r2SCAN gives Li5Pd4Pt (R-3m) a volume of 13.7 Å³ per atom. r2SCAN+rVV10 predicts that Te2TlTm (R-3m) has a volume of 33.4 Å³ per atom. r2SCAN gives lutetium stannate (Lu2Sn2O7) (Fd-3m) a net moment of 0.00 μB per atom. LDA gives Mo4C3 (C2/m) a net moment of 0.00 μB per atom. r2SCAN predicts that Hf3Ti2TaN6 (R3m) has a net moment of 0.00 μB per atom. r2SCAN+rVV10 predicts that B3Re4W2(100) surface (Ima2) has a surface energy of 3.29 J/m². r2SCAN+D4 predicts that ScZr (R-3m) has a density of 4.74 g/cm³, an energy above competing phases of 76 meV/atom and a states at Fermi level of 0.97 per eV per atom. r2SCAN gives ZnV4S8 (F-43m) an electrons' distance to the next band at their edge of 0.00 eV, a holes' least distance to the next band, among the states near their edge of 0.00 eV, a hole mass in the lightest direction of 4.48 mₑ, a hole mass in the heaviest direction of 4.48 mₑ, a distance from the holes' edge to the other spin's of 0.05 eV and a holes' distance to the next band at their edge of 0.00 eV. r2SCAN gives Co4HfMn2Sc (P4/mmm) a density of 8.75 g/cm³, an energy above competing phases of 26 meV/atom, a cohesive energy of 4.75 eV/atom and a states at Fermi level of 0.34 per eV per atom. Boltzmann equation in the hybrid HSE06, with Ca's mass set to 87.6 predicts that post-perovskite CaO3Pt (temperature: 300, mass of: Ca, mass: 87.6) has a share of the lattice thermal conductivity that is tunnelling between modes at 300 K by the Boltzmann equation in HSE06, with one element's mass changed of 0.71 %, a share of the heat-carrying phonons' scattering that is by four-phonon collisions at 300 K by the Boltzmann equation in HSE06, with one element's mass changed of 6.7 %, a free path beyond which half of the heat is carried at 300 K by the Boltzmann equation in HSE06, with one element's mass changed of 38.7 nm, a lattice thermal conductivity along a at 300 K by the Boltzmann equation in HSE06, with one element's mass changed of 43.00 W/(m K), a lattice thermal conductivity along b at 300 K by the Boltzmann equation in HSE06, with one element's mass changed of 10.66 W/(m K) and a lattice thermal conductivity along c at 300 K by the Boltzmann equation in HSE06, with one element's mass changed of 20.58 W/(m K). r2SCAN gives CrO6VW (P4_2nm) a net moment of 0.00 μB per atom. r2SCAN gives Ba3PbRuO6 (R-3c) a shear modulus of 43 GPa and a Young's modulus of 112 GPa.